formula	symmetry	functional	result
Ba2Ir3CuSn4	P-4m2	DFT (r2SCAN)	worst-axis resistivity scaling figure of merit ρ0 × λ 51.0 ×10⁻¹⁶ Ω m²
La6SbP2Se3	C2/m	r²SCAN+rVV10	worst-axis resistivity scaling figure of merit ρ0 × λ 33.3 ×10⁻¹⁶ Ω m²
Y3Sc3IrGe2	Amm2	DFT (r2SCAN)	worst-axis resistivity scaling figure of merit ρ0 × λ 184 ×10⁻¹⁶ Ω m²
CaGaTeO6	P-31c	DFT (r2SCAN)	worst-axis resistivity scaling figure of merit ρ0 × λ 72.8 ×10⁻¹⁶ Ω m²; spin polarisation of the current -100 %
SrCeTi2O6	I-42m	r²SCAN+U	worst-axis resistivity scaling figure of merit ρ0 × λ 31.2 ×10⁻¹⁶ Ω m²; spin polarisation of the current 100 %
RuIr2Ga4	I4/mmm	DFT (r2SCAN)	worst-axis resistivity scaling figure of merit ρ0 × λ 20.0 ×10⁻¹⁶ Ω m²
Hf2Zr3Cu3	Immm	DFT (r2SCAN)	worst-axis resistivity scaling figure of merit ρ0 × λ 26.2 ×10⁻¹⁶ Ω m²; spin polarisation of the current -17 %
Ba2Cu3InGe4	P-4m2	DFT (r2SCAN)	worst-axis resistivity scaling figure of merit ρ0 × λ 46.4 ×10⁻¹⁶ Ω m²